r2SCAN+rVV10 run on Bi1 O6 Sc3 (Pc) finished: density ρ = 5.92 g/cm3, energy above the convex hull of competing phases = 42 meV/atom, crystal binding energy relative to isolated atoms = 6.46 eV/atom
r2SCAN+rVV10 run on Ga2 Ge1 Sb1 (P3̄m1) finished: density ρ = 5.80 g/cm3, energy above the convex hull of competing phases = 152 meV/atom, crystal binding energy relative to isolated atoms = 3.18 eV/atom, DOS at EF = 0.25 per eV per atom
DFT (r2SCAN) run on K3 Mo4 Na2 Nb4 O24 Sr3 (P4̄3m) finished: density ρ = 5.21 g/cm3, energy above the convex hull of competing phases = 22 meV/atom, crystal binding energy relative to isolated atoms = 5.81 eV/atom, DOS at EF = 0.16 per eV per atom
r2SCAN+rVV10 run on Cu1 Pr1 Se3 Sr1 (Pnma) finished: density ρ = 5.71 g/cm3, energy above the convex hull of competing phases = -11 meV/atom
DFT (r2SCAN) run on N4 Ti1 Zr2 (Pca2₁), spin polarisation off finished: density ρ = 5.98 g/cm3, crystal binding energy relative to isolated atoms = 6.76 eV/atom
DFT (r2SCAN) run on Cr2ZnGe (P213) finished: density ρ = 6.88 g/cm3, energy above the convex hull of competing phases = 27 meV/atom, crystal binding energy relative to isolated atoms = 3.10 eV/atom, DOS at EF = 0.27 per eV per atom
r2SCAN+rVV10 run on HoMnPS (P4/nmm) finished: density ρ = 5.53 g/cm3, energy above the convex hull of competing phases = 140 meV/atom, DOS at EF = 0.20 per eV per atom
DFT (r2SCAN) run on Ba2 O6 Pd1 Th1 (R3̄) finished: density ρ = 7.63 g/cm3, energy above the convex hull of competing phases = 16 meV/atom, crystal binding energy relative to isolated atoms = 5.76 eV/atom
DFT (r2SCAN) run on Ag1 Ba2 C1 (Pbam) finished: density ρ = 4.54 g/cm3, energy above the convex hull of competing phases = 114 meV/atom, crystal binding energy relative to isolated atoms = 3.72 eV/atom, DOS at EF = 0.81 per eV per atom
DFT (r2SCAN) run on Ba3 Ca1 Ge1 N4 (P2₁/c) finished: density ρ = 5.18 g/cm3, energy above the convex hull of competing phases = 36 meV/atom, crystal binding energy relative to isolated atoms = 4.21 eV/atom
DFT (r2SCAN) run on Mg2 O5 Ta2 (P3̄) finished: density ρ = 8.11 g/cm3, energy above the convex hull of competing phases = 53 meV/atom, crystal binding energy relative to isolated atoms = 6.50 eV/atom, DOS at EF = 0.03 per eV per atom
DFT (r2SCAN) run on O5 Sc2 W1 (P2₁/c) finished: density ρ = 6.69 g/cm3, energy above the convex hull of competing phases = 70 meV/atom, crystal binding energy relative to isolated atoms = 6.92 eV/atom, DOS at EF = 0.07 per eV per atom
DFT (r2SCAN) run on Ba2 Mg3 O5 (P4/nmm) finished: density ρ = 5.07 g/cm3, energy above the convex hull of competing phases = 55 meV/atom, crystal binding energy relative to isolated atoms = 5.17 eV/atom
DFT (r2SCAN) run on Ba3 Li1 Nb4 O15 Ru1 (P1̄) finished: density ρ = 5.97 g/cm3, energy above the convex hull of competing phases = 48 meV/atom, crystal binding energy relative to isolated atoms = 6.27 eV/atom
r2SCAN+rVV10 run on Au1 In1 Mg1 S2 (P3m1) finished: density ρ = 5.68 g/cm3, energy above the convex hull of competing phases = 216 meV/atom, crystal binding energy relative to isolated atoms = 3.65 eV/atom
r2SCAN+rVV10 run on Br6 Si1 Yb1 (P1̄) finished: density ρ = 4.01 g/cm3, energy above the convex hull of competing phases = 30 meV/atom, crystal binding energy relative to isolated atoms = 3.37 eV/atom, DOS at EF = 0.62 per eV per atom